* ordered Sn₀.₅Ge₀.₅As₀.₇₅P₀.₂₅ [C2]: DFT (r2SCAN) volume 24.8 Å³ per atom
* V₃Ta₂Al [P4/mmm]: DFT (r2SCAN) volume 15.2 Å³ per atom
* NiAgAl₂ [Imm2]: DFT-PBEsol volume 14.1 Å³ per atom
* Ga₂Al₄N₅As [P3m1]: DFT (r2SCAN) volume 12.3 Å³ per atom
* Mg₂AgF₅ [Cmcm]: SevenNet-l3i5 (machine-learned potential) volume 13.1 Å³ per atom
* Hf₅TaGeC₃ [P3m1]: MACE-MPA-0 (machine-learned potential) volume 16.1 Å³ per atom
* Ta4Mo3Ir [Pmmm], +1.6% biaxial strain in the (001) plane: OFR2 volume 16.6 Å³ per atom
* HfMoSeTe₃ [P-6m2]: r2SCAN+rVV10 volume 26.8 Å³ per atom
* Ni4AuIn [C2/m], at 2.5 GPa: BEEF-vdW volume 13.6 Å³ per atom
* NbCrB₂ [Amm2]: MACE-MPA-0 (machine-learned potential) volume 10.1 Å³ per atom
* Cr₄BC [I422], -0.8% (001) biaxial strain: DFT (r2SCAN) volume 8.9 Å³ per atom
* HfW₂C₂ [R-3m]: MACE-MPA-0 (machine-learned potential) volume 12.4 Å³ per atom